Calculated properties

According to r2SCAN+rVV10, the reaction O-[C3H9Si]* + ZnEt2 → O-ZnEt* + [C3H9Si]Et (ZnEt2 = diethylzinc) at a full inhibitor layer of (dimethylamino)trimethylsilane (bound by SiMe3(NMe2) + H* → SiC3H9* + C2H7N; 2.5 per nm²), less one molecule per cell, on amorphous HfO2 with 6.7 OH per nm² (1.19 nm² cell) (remark: not checked against measurements; one patch of a glass that a learned potential made) has a transition-state energy (relative to the separated reactants) of 1.06 eV, an activation barrier (from the adsorbed state) of 2.04 eV, a reaction energy (from the separated reactants to the adsorbed products) of -0.35 eV and a reaction energy (from the separated reactants to the separated products) of 0.06 eV.

According to r2SCAN+rVV10, the reaction O-[C3H9Si]* + HfCl4 → O-HfCl3* + [C3H9Si]Cl at a full inhibitor layer of (dimethylamino)trimethylsilane (bound by SiMe3(NMe2) + H* → SiC3H9* + C2H7N; 2.5 per nm²), less one molecule per cell, on (101)-oriented α-cristobalite SiO$_{2}$ with single ≡Si–OH groups at a surface concentration of 4.9 nm⁻² (1.63 nm² supercell) (remark: not checked against measurements) has a transition-state energy (relative to the separated reactants) of 0.97 eV, an activation barrier (from the adsorbed state) of 2.10 eV, a reaction energy (from the separated reactants to the adsorbed products) of -0.78 eV and a reaction energy (from the separated reactants to the separated products) of -0.17 eV.